Simulation summary

At the LDA level, VNiSi [No. 216] shows a formation energy per atom of -0.4 eV atom⁻¹. According to GGA-PBEsol, Na3GaF6 [No. 225] has a formation energy per atom of -2.7 eV atom⁻¹. According to r²SCAN, ordered KTa0.5Nb0.5O3 [No. 6] (remark: doubtful: it includes the strain energy of another functional's geometry) has a formation energy per atom of -2.8 eV atom⁻¹. According to GGA-PBEsol, AgCuIn2 [No. 47] has a formation energy per atom of 0.1 eV atom⁻¹. At the GGA-PBEsol level, Pt2Mo-type VNi2 [No. 71] shows a formation energy per atom of -0.3 eV atom⁻¹. At the PET-MAD-S 1.6 (machine-learned potential) level, Nb5MoC3B3 [No. 156] shows a formation energy per atom of -0.5 eV atom⁻¹. At the WC level, CdSc2S4 [No. 82] shows a formation energy per atom of -1.4 eV atom⁻¹. According to LDA, Ba2SnTiO6 [No. 25] (remark: doubtful: it includes the strain energy of another functional's geometry) has a formation energy per atom of -3.0 eV atom⁻¹. At the GGA-PBEsol level, Ga4As3Sb [Cm] shows a formation energy per atom of -0.2 eV atom⁻¹. According to PET-OMat-S (machine-learned potential), AgCuIn2Se4 [Ama2] has a formation energy per atom of -0.4 eV atom⁻¹. At the PBE+D3(BJ) level, TiMo2ReS8 [Imm2] shows a formation energy per atom of -1.0 eV atom⁻¹. According to r²SCAN, ordered Si0.5Sn0.5 [No. 156] (remark: doubtful: it includes the strain energy of another functional's geometry) has a formation energy per atom of 0.2 eV atom⁻¹. At the GGA-PBE level, PbGeO3 [No. 155] shows a formation energy per atom of -1.2 eV atom⁻¹. At the TPSS level, Fe3CoPt4Ni4 [No. 25] (remark: doubtful: it includes the strain energy of another functional's geometry) shows a formation energy per atom of -0.1 eV atom⁻¹. At the SevenNet-0 (machine-learned potential) level, Li6CdIn5 [No. 156] shows a formation energy per atom of -0.3 eV atom⁻¹. At the MACE-MPA-0 (machine-learned potential) level, GeSi5C6 [No. 156] shows a formation energy per atom of -0.2 eV atom⁻¹. At the PBE+D3(BJ) level, Cs2SiF6 [No. 225] shows a formation energy per atom of -3.2 eV atom⁻¹. In experiments on Cs2SiF6 (Fm-3m), the formation enthalpy is -2801 kJ/mol, or -3.226 eV/atom (298 K). At the GGA-PBE level, Sn2GePb2 [No. 160] shows a formation energy per atom of 0.2 eV atom⁻¹. According to GGA-PBE, CoPtNi2 [No. 99] has a formation energy per atom of 0.0 eV atom⁻¹. At the r2SCAN+rVV10 level, Sn3S2Se4 [Cm] (remark: doubtful: it includes the strain energy of another functional's geometry) shows a formation energy per atom of -0.5 eV atom⁻¹. At the SevenNet-0 (machine-learned potential) level, ordered InAs0.4Sb0.6 [No. 119] shows a formation energy per atom of -0.2 eV atom⁻¹. At the LDA level, GeTe [No. 186] (remark: doubtful: it includes the strain energy of another functional's geometry) shows a formation energy per atom of 0.1 eV atom⁻¹. Measurements on GeTe (R3m) find a formation enthalpy of -7.8 kcal/mol, or -0.169 eV/atom (298 K). At the r²SCAN level, Ga5PAs4 [R3m] shows a formation energy per atom of -0.5 eV atom⁻¹. According to GGA-PBEsol, ordered Ga0.75Al0.25P [No. 160] has a formation energy per atom of -0.4 eV atom⁻¹.